Computed values

We ran r2SCAN+rVV10 on a surface Ti atom (bonded to 8 Si, and to S of the adsorbate; level with the adsorbate-free surface's top heavy atom) beside intact adsorbed thiophene on clean C54-TiSi₂(001) (coverage 0.64 per nm²) (remark: the thin slab distorts; the surface is metastable, as it has a lower form) and found that its Ti-Si bond length (min) is 2.58 Å, its Ti-Si bond length (max) is 3.00 Å and its bond length between surface Ti and adsorbate S is 2.65 Å.